Computed values

Task: estimate the r2SCAN result for Ba2SnBi2 [Ibam] (on the lattice of Ba2ZnBi2).
Answer: density of states within about 0.2 eV of the Fermi level 0.466 states/eV per atom

Q: What does mBJ give for Hf1 O6 Pb1 Sn2 [P4mm, #99] (remark: doubtful)?
A: The hole mass (harmonic mean over directions) is 0.866 m_e.

Q: What does r2SCAN give for YAl2Hf3C5N [P1] (on the lattice of YSc2Hf3C5N)?
A: The calculated band gap is 0.00 eV.

Q: What does rev-vdW-DF2 give for ordered MnClBr0.5I0.5 [Cm, #8] (UUD spin structure)?
A: The mean distance to the nearest neighbour is 2.633 Å.

Task: estimate the GLLB-SC result for O3-NaCoO2.
Answer: electron effective mass 1.41 electron masses

Task: estimate the PBEsol result for Ba2 Cr1 Nb1 O6 [Fm-3m, #225] (uniaxial strain ∥ [111]: +1.6%) (remark: not the ground state).
Answer: electron effective mass 0.56 electron masses

Q: What does PET-MAD-S 1.6 (machine-learned potential) give for ordered Hf1.5Ti0.5CS [P-3m1, #164] (ordered P-3m1 structure with 20% unlike-atom pairs)?
A: The transverse speed of sound in a polycrystal is 3.576 km/s and the elastic Debye temperature is 483.4 K.

Task: estimate the TM result for AuCuIn2O2Se2 [P-4m2] (on the lattice of AuCuBi2O2Se2).
Answer: density of states within about 0.2 eV of the Fermi level 0.280 states/eV per atom

Q: What does PBEsol give for Na1 P2 Tl1 Zn2 [P-3m1, #164]?
A: The volume is 21.4 Å³ per atom.

Task: estimate the r2SCAN+D3(BJ) result for LaAlCl6 [C2] (remark: doubtful).
Answer: electron effective mass 5.55 electron masses

Q: What does r2SCAN+rVV10 give for Nb1 Si1 [Cmmm, #65]?
A: The volume is 15.8 Å³ per atom.

Task: estimate the r2SCAN result for Pt2S3Te [P-1] (at 2 GPa) (remark: doubtful: the gap is so narrow that the bands may be crossed or inverted).
Answer: calculated smallest direct gap 0.259 eV